We ran HSEsol on K5AgPb3I12 (Pm) and found that its formation energy from the elements is -1.09 eV per atom.